Simulation summary

| Formula | System | Method | Remark | Result |
|---|---|---|---|---|
| a-SiO2 (4.1 OH/nm²) | band of the Si-O stretch of O bonded to Hf and Si (the lower in wavenumber of 2 such; one mode per cell) at the reacting site after the step (O)2Hf(NEtMe)2* + H2O → (O)2Hf(NEtMe)(OH)* + HNEtMe (earlier: Hf(NEtMe)4 binds at O-H and loses NEtMe as HNEtMe, then the grafted group loses NEtMe as HNEtMe to another O-H), 1.5 nm² supercell | DFT (PBEsol) | not checked against measurements; one small patch, and a learned potential made the glass; the product may have lower forms | IR band intensity per simulation cell (electric field along the surface normal) 9.2 km/mol |
| β-Si3N4(0001) with 6.0 NH2 and 6.0 NH per nm² | band of the rock of NH2 bonded to Si (mixed with the bend of NH bonded to two Si; the lower in wavenumber of 2 such; one mode per cell) at the reacting site before the step N-MoF5* + N2H4 → N-MoF4(NHNH2)* + HF (earlier: MoF6 binds at N-H and loses F as HF; one surface proton had also moved), 1.5 nm² cell | DFT (PBEsol) | not checked against measurements; rough, from few k-points | I_IR per cell (in-plane, x + y) 150 km/mol |